With WC, we obtain for Ti₅TaC₃ [R3, #146] a near-Fermi-level density of states (DOS, window half-width ≈ 0.2 eV) of 0.982 states/eV per atom.
With HSE, we obtain for In₃Rh₂La₃ [P6̄2m, #189] a near-Fermi-level density of states (DOS, window half-width ≈ 0.2 eV) of 0.577 states/eV per atom.
With HSE, we obtain for Ir₂Y₂Mg [Immm, #71] (at 1.5 GPa) a near-Fermi-level density of states (DOS, window half-width ≈ 0.2 eV) of 0.396 states/eV per atom.
With HSE, we obtain for Ti2CuAl3 [R-3m] a near-Fermi-level density of states (DOS, window half-width ≈ 0.2 eV) of 0.230 states/eV per atom, a spin polarization near the Fermi level of -59.96 %, a G_H of 88.11 GPa, a VRH Young's modulus of 213.8 GPa, an elastic constant C11 of 244.8 GPa and an elastic constant C12 of 60.81 GPa.
With r²SCAN, we obtain for CuInLa₂Si₂ [P6̄m2, #187] a near-Fermi-level density of states (DOS, window half-width ≈ 0.2 eV) of 0.555 states/eV per atom, a directionally averaged bare plasma frequency of 3.166 eV, a ħω_p,ab of 3.805 eV, a ρ × λ (directional average) of 21.50 10⁻¹⁶ Ω m² and a basal-plane resistivity scaling figure of merit (ρ_0λ) of 15.31 10⁻¹⁶ Ω m².
Calculations on In₂RuLi [Fm3̄m, #225] with r2SCAN+SOC yield a near-Fermi-level density of states (DOS, window half-width ≈ 0.2 eV) of 0.477 states/eV per atom and a mean carrier speed at the Fermi energy of 6.584 10⁵ m/s.
Calculations on AlB₄N₄P [R3m, #160] (+1.2% shear deformation between [112̄0] and [11̄00]) with rev-vdW-DF2 yield a near-Fermi-level density of states (DOS, window half-width ≈ 0.2 eV) of 0.024 states/eV per atom.
Calculations on NbCrN [P4/nmm] (-2% uniaxial strain along [001]) with HSE yield a near-Fermi-level density of states (DOS, window half-width ≈ 0.2 eV) of 0.306 states/eV per atom, a total energy per atom referenced to zero strain of 7.037 meV/atom and an axial stress under uniaxial loading (tensile positive) of -10.68 GPa.
Calculations on Li₃Ba [Pmmm, #47] with HSE yield a near-Fermi-level density of states (DOS, window half-width ≈ 0.2 eV) of 0.640 states/eV per atom and a mean carrier speed at the Fermi energy of 3.985 10⁵ m/s.
With AM05, we obtain for NaSe₃ [Imm2, #44] a near-Fermi-level density of states (DOS, window half-width ≈ 0.2 eV) of 0.322 states/eV per atom and a mean carrier speed at the Fermi energy of 4.541 10⁵ m/s.
Calculations on TaZrCrRu [P4mm] (on the lattice of TaNbCrRu) with AM05+SOC yield a near-Fermi-level density of states (DOS, window half-width ≈ 0.2 eV) of 0.739 states/eV per atom, a largest on-site spin moment of 0.438 μ_B and a maximum absolute site-resolved orbital moment m_orb of 0.009 μ_B.
Calculations on SrCuSi [P4/nmm] with r²SCAN yield a near-Fermi-level density of states (DOS, window half-width ≈ 0.2 eV) of 0.443 states/eV per atom, a directionally averaged bare plasma frequency of 4.127 eV, a ħω_p,ab of 4.947 eV, a Drude plasma energy ħω_p along the c axis of 1.467 eV, a ρ × λ (directional average) of 16.94 10⁻¹⁶ Ω m² and a basal-plane resistivity scaling figure of merit (ρ_0λ) of 11.84 10⁻¹⁶ Ω m².
With WC, we obtain for Zn₅Sr [F4̄3m, #216] (remark: doubtful) a near-Fermi-level density of states (DOS, window half-width ≈ 0.2 eV) of 0.448 states/eV per atom.
With HSE, we obtain for AuCo₂MnN [P4/mmm, #123] a near-Fermi-level density of states (DOS, window half-width ≈ 0.2 eV) of 0.166 states/eV per atom, a spin polarization near the Fermi level of -27.79 % and a largest on-site spin moment of 3.663 μ_B.
With vdW-DF-C09, we obtain for ZnRhIrSi [F4̄3m, #216] a near-Fermi-level density of states (DOS, window half-width ≈ 0.2 eV) of 0.465 states/eV per atom and a mean carrier speed at the Fermi energy of 3.997 10⁵ m/s.
Calculations on CrWTiC₃ [P3m1, #156] (keeping the TiWTaC₃ lattice) with WC yield a near-Fermi-level density of states (DOS, window half-width ≈ 0.2 eV) of 0.401 states/eV per atom, a spin polarization near the Fermi level of 12.89 % and a largest on-site spin moment of 1.981 μ_B.
Calculations on Au₃YGe [P4mm, #99] with GGA-PBEsol yield a near-Fermi-level density of states (DOS, window half-width ≈ 0.2 eV) of 0.436 states/eV per atom, a G_H of 30.21 GPa, a VRH Young's modulus of 83.67 GPa, an elastic constant C11 of 156.0 GPa, an elastic constant C12 of 77.51 GPa and an elastic constant C13 of 116.9 GPa.
With GGA-PBEsol, we obtain for PtAl [Pm3̄m, #221] (keeping the ScPt lattice) a near-Fermi-level density of states (DOS, window half-width ≈ 0.2 eV) of 0.385 states/eV per atom.
Calculations on Pd2Ni [I4/mmm] with LDA (VWN) yield a near-Fermi-level density of states (DOS, window half-width ≈ 0.2 eV) of 1.682 states/eV per atom, a mean carrier speed at the Fermi energy of 2.662 10⁵ m/s, a spin polarization near the Fermi level of -63.17 % and a largest on-site spin moment of 0.842 μ_B.
Calculations on Mo₂TaHf [Fm3̄m, #225] with DFT-LDA yield a near-Fermi-level density of states (DOS, window half-width ≈ 0.2 eV) of 1.087 states/eV per atom and a mean carrier speed at the Fermi energy of 5.613 10⁵ m/s.
Calculations on Cu₂AuPtPd [Cm, #8] with GGA-PBEsol yield a near-Fermi-level density of states (DOS, window half-width ≈ 0.2 eV) of 0.459 states/eV per atom.
With HSE, we obtain for germanium (Ge) [Cmcm, #63] a near-Fermi-level density of states (DOS, window half-width ≈ 0.2 eV) of 0.379 states/eV per atom and a mean carrier speed at the Fermi energy of 15.99 10⁵ m/s.
With HSE, we obtain for SnAgAu₂ [Pm, #6] (keeping the Au₂InSn lattice) a near-Fermi-level density of states (DOS, window half-width ≈ 0.2 eV) of 0.312 states/eV per atom and a mean carrier speed at the Fermi energy of 10.03 10⁵ m/s.
Calculations on ZnAuY₂Si₂ [P6̄m2, #187] with WC yield a near-Fermi-level density of states (DOS, window half-width ≈ 0.2 eV) of 0.624 states/eV per atom.
Calculations on SnAlAg₂ [P4/mmm, #123] with r²SCAN yield a near-Fermi-level density of states (DOS, window half-width ≈ 0.2 eV) of 0.295 states/eV per atom, a directionally averaged bare plasma frequency of 8.530 eV, a ħω_p,ab of 8.778 eV, a Drude plasma energy ħω_p along the c axis of 8.012 eV, a ρ × λ (directional average) of 9.261 10⁻¹⁶ Ω m² and a basal-plane resistivity scaling figure of merit (ρ_0λ) of 8.612 10⁻¹⁶ Ω m².
With r²SCAN, we obtain for MoP2 [Cmc21] (-1% uniaxial strain along [100]) a near-Fermi-level density of states (DOS, window half-width ≈ 0.2 eV) of 0.153 states/eV per atom, a total energy per atom referenced to zero strain of 1.286 meV/atom and an axial stress under uniaxial loading (tensile positive) of -2.852 GPa.
With HSE, we obtain for Sc₃GeTe₂ [Immm, #71] (keeping the Sc₃SiTe₂ lattice) a near-Fermi-level density of states (DOS, window half-width ≈ 0.2 eV) of 0.320 states/eV per atom.
Calculations on Mo₂ZrSiC₄ [P3m1, #156] ((101̄0) in-plane biaxial strain of +1%) with r²SCAN yield a near-Fermi-level density of states (DOS, window half-width ≈ 0.2 eV) of 0.320 states/eV per atom, a total energy per atom referenced to zero strain of 2.274 meV/atom and a mean in-plane stress σ_∥ (positive = tensile) of 2.849 GPa.
Calculations on In₃BN₄ [P4̄3m, #215] (at 3 GPa) with vdW-DF3-opt2 yield a near-Fermi-level density of states (DOS, window half-width ≈ 0.2 eV) of 0.046 states/eV per atom.
Calculations on Ir₂W [Cmcm, #63] with DFT-LDA yield a near-Fermi-level density of states (DOS, window half-width ≈ 0.2 eV) of 0.582 states/eV per atom.
With HSE, we obtain for NiIr₂La₂ [Immm, #71] ((001) in-plane biaxial strain of +3%) a near-Fermi-level density of states (DOS, window half-width ≈ 0.2 eV) of 0.388 states/eV per atom, a total energy per atom referenced to zero strain of 24.80 meV/atom and a mean in-plane stress σ_∥ (positive = tensile) of 5.981 GPa.
With r2SCAN+rVV10, we obtain for Sn₂VS₂Se₄ [P3m1, #156] (keeping the TaSn₂S₂Se₄ lattice) a near-Fermi-level density of states (DOS, window half-width ≈ 0.2 eV) of 0.295 states/eV per atom, a spin polarization near the Fermi level of 63.13 % and a largest on-site spin moment of 1.435 μ_B.